Computed values

HSE06 on r²SCAN geometries gives an O atom (bonded to 2 Ga and 2 Zn; 3.95 Å from the defect) at interstitial H (charge -1; as H on metal; nearest metals Zn at 1.7 Å, Ga at 1.8 Å, Ga at 3.0 Å, Zn at 3.3 Å and Ga at 3.3 Å) in amorphous InGaZnO4 (cooled at 3 K/ps) (remark: such values missed their lab check; a learned potential made the glass; usually not the lowest form at this charge; includes a lasting rearrangement of the glass) a ¹⁷O quadrupole coupling C_Q (eQV_zz/h) of 4.61 MHz.